DFT results

The (10-1) surface of La6Rh3Au [P21/m] was studied in r2SCAN, where its surface formation energy equals 0.64 J/m².